Computed values

Within HSE06-D3(BJ)//r²SCAN+rVV10, the reaction Al* + F* + Hacac(g) → Al(acac)* + HF(g) at a top Al atom (originally bonded to 5 F) on 5-coordinate surface site on α-AlF3(01-12) (1.92 nm^2 surface supercell) (remark: not checked against measurements) is found to have a reaction energy of the ligand's uptake of -1.20 eV.

The reaction Al* + F* + SiI4(g) → AlI* + SiFI3(g) at a top Al atom (originally bonded to 2 O and 2 F) on amorphous Al2O3 with 7.2 F per nm² (1.11 nm² cell) was studied in r²SCAN+rVV10 (remark: not checked against measurements; one patch of a glass that a learned potential made; the surface is metastable, as it has a lower form), where its reaction energy of the ligand's uptake equals -0.20 eV.

The reaction Hf(C2H5)* + Cl* + C2H6(g) → Hf(C2H5)2* + HCl(g) at a top Hf atom (originally bonded to 4 O and 3 Cl) on Cl-terminated (-111) surface of monoclinic HfO2 with 9.2 Cl atoms per nm² (1.31 nm^2 surface supercell) was studied in rev-vdW-DF2//r²SCAN+rVV10 (remark: not checked against measurements; includes the strain of a crowded layer; may include a rearrangement of the surface), where its reaction energy of the ligand's uptake equals 2.09 eV.

The reaction Zr(dmae)* + F* + Hdmae(g) → Zr(dmae)2* + HF(g) (dmae = 2-dimethylaminoethoxide) at a top Zr atom (originally bonded to 6 F) on (100) surface of β-ZrF4 (1.54 nm^2 surface supercell) was studied in r²SCAN+rVV10 (remark: not checked against measurements; a state may be metastable), where its reaction energy of the ligand's uptake equals 0.16 eV.